Simulation summary

SevenNet-l3i5 (machine-learned potential) predicts that ScBi2AlO6 in R3 has a lowest optical phonon at the zone centre (negative if imaginary) of 76.75 cm⁻¹.

PET-OMat-S (machine-learned potential) gives ScNi2Se3F in P-6m2 a lowest optical phonon at the zone centre (negative if imaginary) of 64.19 cm⁻¹.

PBEsol predicts that MnFe3 in Pm-3m (+0.5% biaxial strain in the (001) plane) (remark: doubtful) has a lowest optical phonon at the zone centre (negative if imaginary) of 151.6 cm⁻¹.

PET-MAD-S 1.6 (machine-learned potential) gives GaAlNP in R3m (external pressure of 5 GPa) a lowest optical phonon at the zone centre (negative if imaginary) of 121.2 cm⁻¹.